| Crystal | Space group | Case | Theory | Result |
|---|---|---|---|---|
| HgZnSe2 | P3m1 | +0.8% biaxial strain in the (0001) plane | SevenNet-0 (machine-learned potential) | energy relative to the unstrained cell 0.838 meV/atom; mean in-plane stress, positive in tension 0.616 GPa |
| tribarium tungstate | R-3 | +0.8% biaxial strain in the (0001) plane | PBE0@PBE | theoretical band gap 5.41 eV |
| ordered Hf0.8Ti0.2N | I4/mmm | +1% biaxial strain in the (001) plane | r2SCAN | volume 11.3 Å³ per atom |
| L10 NiCu | P4/mmm | - | PBE | density 8.939 g/cm³; mean distance to the nearest neighbour 2.509 Å; lattice constant a 2.509 Å; lattice constant c 3.607 Å; mean distance from the Ni site to its 12 nearest neighbours 2.523 Å |